DD-RSH-CAM gives Re_W in monoclinic tungsten(VI) oxide in P21/c a minimum Re–O interatomic distance in charge state +1 of 1.69 Å, a Re dopant offset from the lattice site at q = +1 of 0.05 Å, a minimum Re–O interatomic distance in charge state 0 of 1.68 Å, a Re dopant offset from the lattice site at q = 0 of 0.07 Å, a minimum Re–O interatomic distance in charge state -1 of 1.68 Å and a Re dopant offset from the lattice site at q = -1 of 0.12 Å.